Calculated properties

Within r²SCAN, a Ga atom (bonded to 5 O at 1.84 to 2.02 Å) in a-InGaZnO4 (defect-free, quenched sample 4) (remark: such values missed their lab check; a learned potential made the glass) is found to have a quadrupole interaction constant C_Q of the ⁷¹Ga nucleus of -14.9 MHz and an asymmetry parameter of the nuclear quadrupole interaction of 0.74.
A Ga atom (bonded to 4 O; 3.71 Å from the defect) at interstitial H (charge -1; as a hydroxyl; nearest metals Zn at 2.3 Å, Ga at 2.5 Å, Ga at 2.5 Å, Zn at 2.6 Å and Zn at 2.8 Å) in amorphous In-Ga-Zn oxide (In:Ga:Zn = 2:1:2) was studied in LAK on r²SCAN geometries (remark: such values missed their lab check; a learned potential made the glass; metals trap two of the electrons, and in HSE06 such forms are almost never as stable as charge +1), where its quadrupole interaction constant C_Q of the ⁷¹Ga nucleus equals -15.2 MHz.
A Ga atom (bonded to 4 O; 2.86 Å from the defect) at an O vacancy holding two H (charge 0; as two H on metals; the missing O was bonded to 3 Ga; nearest metals Ga at 1.7 Å, Ga at 1.9 Å, Ga at 2.1 Å, Ga at 2.9 Å and Ga at 3.2 Å) in amorphous Ga2O3 was studied in HSE06 on r²SCAN geometries (remark: such values missed their lab check; a learned potential made the glass), where its quadrupole interaction constant C_Q of the ⁷¹Ga nucleus equals 26.3 MHz.
A Ga atom (bonded to 4 O at 1.80 to 1.92 Å) (the lower in coupling of 2 such) in a-InGaZnO (In:Ga:Zn = 1:1:2) (defect-free, quenched sample 2) was studied in HSE06 on r²SCAN geometries (remark: such values missed their lab check; a learned potential made the glass), where its quadrupole interaction constant C_Q of the ⁷¹Ga nucleus equals 23.9 MHz.